Computed values

At the HSE06 level, O vacancy with added N near the amorphous Al₂O₃/amorphous InGaZnO₄ interface (a-Al₂O₃ side of interface 2, d = 2.0 Å) (remark: one site in one model; its depth differs with its charge) shows a total spin moment in charge state +3 of 2 μB, a N–O bond length, the shortest bond of the N atom, in charge state +3 of 1.242 Å, a q_IAO(N), charge state +3 of -0.09 e and a largest atomic Hirshfeld spin population, on N, charge state +3 of 1.12 μB.

At the HSE06 level, substitutional defect Ga_Sn in an unsupported 1T-SnS₂ sheet one monolayer thick (remark: such sites, shapes and spins missed their lab check) shows a net spin magnetic moment (q = 0) of 1 μB, a nearest-neighbor Ga–S distance in charge state 0 of 2.38 Å, a Bader (QTAIM) charge of the Ga atom, q = 0 of 1.40 e, a net spin magnetic moment (q = -1) of 0.0 μB, a nearest-neighbor Ga–S distance in charge state -1 of 2.50 Å and a Bader (QTAIM) charge of the Ga atom, q = -1 of 1.42 e.

At the HSE06 level, a vacancy of Pd in free-standing monolayer PdSe2 (pentagonal) (remark: such sites, shapes and spins missed their lab check) shows a net spin magnetic moment (q = -1) of 1 μB and a net spin magnetic moment (q = -2) of 0.0 μB.

At the HSE06 level, a vacancy of Zr in free-standing monolayer 1T-ZrSe2 (remark: such sites, shapes and spins missed their lab check) shows a net spin magnetic moment (q = +2) of 0.0 μB, a net spin magnetic moment (q = +1) of 1 μB, a net spin magnetic moment (q = 0) of 0.0 μB, a net spin magnetic moment (q = -1) of 1 μB and a net spin magnetic moment (q = -2) of 0.0 μB.

At the HSE06 level, interstitial H near the interface of monoclinic HfO2(001) on amorphous SiO2 (0.9 Å into the amorphous SiO2 from interface 1, bonded to 1 O at charge +1, bonded to 1 Si at charge -1) (remark: one site in one model; the H stays a proton, with its electrons on the stack's own atoms) shows a total spin moment in charge state 0 of 1 μB, a H–O bond length, the shortest bond of the H atom, in charge state 0 of 0.996 Å, a q_IAO(H), charge state 0 of 0.29 e and a largest atomic Hirshfeld spin population, on Si, charge state 0 of 0.46 μB.

At the HSE06 level, hydrogen interstitial near the heterointerface of an amorphous HfO₂ film on amorphous InGaZnO₄ (5.8 Å into the amorphous InGaZnO4 from interface 1, bonded to 1 O at charge +1, bonded to 1 Ga + 1 In + 1 Zn at charge -1) (remark: one site in one model) shows a total spin moment in charge state +1 of 0.00 μB, a H–O bond length, the shortest bond of the H atom, in charge state +1 of 0.973 Å and a q_IAO(H), charge state +1 of 0.37 e.

According to HSE06, an O vacancy with added H near the Al₂O₃/Si(001) interface (0.2 Å into the amorphous Al2O3 from interface 1, the upper (001) face of Si against Al2O3) (remark: one site in one model) has a total spin moment in charge state +1 of 0.00 μB, a H–Si bond length, the shortest bond of the H atom, in charge state +1 of 1.616 Å and a q_IAO(H), charge state +1 of -0.17 e.

According to HSE06, Hf substituting for Ga, with H added, near the a-Al₂O₃/a-InGa₃Zn₂O₈ interface (a-InGa₃Zn₂O₈ side of interface 1, d = 2.2 Å) (remark: one site in one model) has a total spin moment in charge state +2 of 0.00 μB.

According to HSE06, the H interstitial at Si₃N₄/polar Al₀.₂₅Ga₀.₇₅N interfaces (interface 2: Si₃N₄ on the (000-1) N-terminated face of Al₀.₂₅Ga₀.₇₅N, site 5.8 Å into the Al₀.₂₅Ga₀.₇₅N, bonded to 1 N at q = +1, to 3 Al at q = -1) (remark: one site in one model) has a total spin moment in charge state +1 of 0.00 μB, a H–N bond length, the shortest bond of the H atom, in charge state +1 of 1.008 Å and a q_IAO(H), charge state +1 of 0.24 e.

According to HSE06, interstitial vanadium inside the layer in free-standing monolayer 2H-MoSe2 (remark: such sites, shapes and spins missed their lab check) has a net spin magnetic moment (q = +1) of 0.0 μB, a nearest-neighbor V–Mo distance in charge state +1 of 2.32 Å, a Bader (QTAIM) charge of the V atom, q = +1 of 1.08 e, a net spin magnetic moment (q = 0) of 1 μB, a nearest-neighbor V–Mo distance in charge state 0 of 2.33 Å and a Bader (QTAIM) charge of the V atom, q = 0 of 1.07 e.

At the HSE06 level, O_ad on free-standing ML GaTe (remark: the same atoms are lower as another defect; such sites, shapes and spins missed their lab check) shows a net spin magnetic moment (q = +1) of 1 μB, a nearest-neighbor O–Ga distance in charge state +1 of 1.84 Å, an O atom height h relative to the outer atomic plane of the sheet at charge +1 of 0.18 Å, a Bader (QTAIM) charge of the O atom, q = +1 of -1.24 e, a net spin magnetic moment (q = 0) of 0.0 μB and a nearest-neighbor O–Ga distance in charge state 0 of 1.84 Å.

According to HSE06, an O vacancy with added H near the interface of amorphous HfO2 on amorphous InGa3Zn2O8 (0.7 Å into the amorphous InGa3Zn2O8 from interface 1) (remark: one site in one model; the passivant doesn't stay bonded at the defect) has a total spin moment in charge state +2 of 1 μB, a H–O bond length, the shortest bond of the H atom, in charge state +2 of 0.961 Å, a q_IAO(H), charge state +2 of 0.39 e and a largest atomic Hirshfeld spin population, on Ga, charge state +2 of 0.30 μB.

At the HSE06 level, (Ru_WV_S) pair in suspended monolayer 2H-WS₂ (remark: such sites, shapes and spins missed their lab check) shows a net spin magnetic moment (q = +1) of 1 μB, a nearest-neighbor Ru–S distance in charge state +1 of 2.33 Å, a Bader (QTAIM) charge of the Ru atom, q = +1 of 0.38 e, a net spin magnetic moment (q = 0) of 0.0 μB, a nearest-neighbor Ru–S distance in charge state 0 of 2.32 Å and a Bader (QTAIM) charge of the Ru atom, q = 0 of 0.41 e.

According to HSE06, O vacancy with added S near the amorphous SiO₂/amorphous InGaZnO₄ interface (a-InGaZnO₄ side of interface 1, d = 1.3 Å) (remark: one site in one model) has a total spin moment in charge state +3 of 1 μB, a S–O bond length, the shortest bond of the S atom, in charge state +3 of 1.558 Å, a q_IAO(S), charge state +3 of 0.54 e and a largest atomic Hirshfeld spin population, on S, charge state +3 of 0.65 μB.

At the HSE06 level, an N vacancy with added S near the Si₃N₄/Si(001) interface (at a depth of 0.1 Å in the Si from interface 1) (remark: one site in one model) shows a total spin moment in charge state 0 of 1 μB, a S–Si bond length, the shortest bond of the S atom, in charge state 0 of 2.173 Å, a q_IAO(S), charge state 0 of -0.33 e and a largest atomic Hirshfeld spin population, on Si, charge state 0 of 0.37 μB.

At the HSE06 level, the P_Si–H complex near the Si(001)/SiO₂ interface (at a depth of 3.7 Å in the Si from interface 1) (remark: one site in one model) shows a total spin moment in charge state 0 of 0.00 μB.

At the HSE06 level, a germanium dangling bond with three germanium neighbors after hydrogen addition, close to the interface of HfO₂ with Ge(001) (0.6 Å deep in Ge, interface 2, bottom Ge(001)/HfO₂ interface) (remark: one site in one model) shows a total spin moment in charge state 0 of 0.00 μB.

According to HSE06, an O vacancy with added H and F near the interface of amorphous HfO₂ on amorphous InGaZn₄O₇ (a-HfO₂ side of interface 1, d = 0.2 Å) (remark: one site in one model) has a total spin moment in charge state +2 of 0.00 μB.

At the HSE06 level, the cross-layer Mo_TeV_Te complex in suspended monolayer 2H-MoTe₂ (remark: may be a broken-symmetry spin state; such sites, shapes and spins missed their lab check) shows a net spin magnetic moment (q = +1) of 1 μB, a net spin magnetic moment (q = -1) of 1 μB and a net spin magnetic moment (q = -2) of 0.0 μB.

According to HSE06, an O vacancy near the interface of SiO₂ on Si₃N₄ (site in the amorphous SiO₂ film, 4.1 Å off interface 2, CN = 2 (Si)) (remark: one site in one model) has a total spin moment in charge state +2 of 0.00 μB and a closest Si–Si distance across the vacancy at charge +2 of 5.90 Å.

At the HSE06 level, oxygen vacancy (V_O) close to the interface between amorphous Al₂O₃ and amorphous InGaZn₄O₇ (6.7 Å from interface 2 in a-InGaZn₄O₇, coordinated by 1 Ga, 1 In and 1 Zn) (remark: one site in one model) shows a total spin moment in charge state +1 of 1 μB, a shortest Ga-Zn distance across the vacancy in charge state +1 of 3.19 Å and a largest atomic Hirshfeld spin population, on In, charge state +1 of 0.36 μB.

According to HSE06, Mg substituting for In, with H added, near the a-HfO₂/a-In₃GaZn₂O₈ interface (a-In₃GaZn₂O₈ side of interface 1, d = 3.2 Å) (remark: one site in one model) has a total spin moment in charge state 0 of 0.00 μB.

According to HSE06, an O vacancy near the interface of HfO2/SiO2 on Si(110) (1.5 Å into the amorphous HfO2 from interface 2, the first interface of SiO2 with HfO2, at a site bonded to 3 Hf) (remark: one site in one model) has a total spin moment in charge state +2 of 0.00 μB and a closest Hf–Hf distance across the vacancy at charge +2 of 3.45 Å.

According to HSE06, the cross-layer Cl_SeV_Se complex in suspended monolayer 2H-WSe₂ (remark: such sites, shapes and spins missed their lab check) has a net spin magnetic moment (q = -1) of 0.0 μB, a nearest-neighbor Cl–W distance in charge state -1 of 2.42 Å and a Bader (QTAIM) charge of the Cl atom, q = -1 of -0.61 e.